First-principles data

With r²SCAN+rVV10, we obtain for RbGe$_{2}$Cl$_{5}$ (space group Ama2) a total magnetic moment per atom of 0.00 Bohr magnetons per atom. Calculations on Cs3CeF6 (space group #225) with r²SCAN+U (remark: the magnetic order is undecided) yield a total magnetic moment per atom of 0.10 Bohr magnetons per atom. With r²SCAN, we obtain for CoSbSe (space group Pmn2$_{1}$) an average volume per atom of 18.6 Å³/atom. Calculations on LiCdVO4 (space group Cmcm) with r²SCAN yield a total magnetic moment per atom of 0.00 Bohr magnetons per atom.